{"compound": "RuKS3", "space_group": "R-3m, no. 166", "method": "r2SCAN", "bulk modulus B [GPa]": 35}
{"compound": "P2Se", "space_group": "P21/m, no. 11", "system": "S dopant on a P site (S_{P}) (next to 3 P), 1-in-16 replacement", "method": "r²SCAN+rVV10", "energy of substitution [eV]": 0.70}
{"compound": "Al2InAs2Sb", "space_group": "I-4m2, no. 119", "system": "(100) surface plane, film 10.6 angstroms in thickness", "method": "LDA", "E_vac − E_VBM [eV]": 4.98}
{"compound": "Ni12CoRh3", "space_group": "P4/mmm, no. 123", "method": "PBEsol", "elastic stiffness coefficient c13 [GPa]": 190.4, "elastic stiffness coefficient c33 [GPa]": 320.4, "elastic stiffness coefficient c44 [GPa]": 148.3, "largest on-site spin moment [μ_B]": 1.811, "polycrystalline Poisson's ratio ν (Hill average)": 0.302}
{"compound": "AgHfSc", "space_group": "Pnma, no. 62", "system": "(001) surface plane, film 12.0 angstroms in thickness", "method": "r²SCAN+SOC", "electronic DOS in a window of about ±0.2 eV centered on the Fermi energy [states/eV per atom]": 1.487}
{"compound": "NaICl2", "space_group": "P63/mmc", "system": "(10-10) surface, 15.2 Å film", "method": "MS0", "E_vac − E_VBM [eV]": 6.35}
{"compound": "Sc3Pd2NiSn3", "space_group": "P-62m", "system": "neutral Sc interstitial, 27-atom cell", "method": "r2SCAN", "largest displacement magnitude among host-lattice atoms [angstrom]": 0.752}
{"compound": "SnPtRuSc", "space_group": "I-4m2, no. 119", "method": "PBEsol", "lowest optical-branch frequency at the BZ center (negative for an imaginary mode) [1/cm]": 121.0}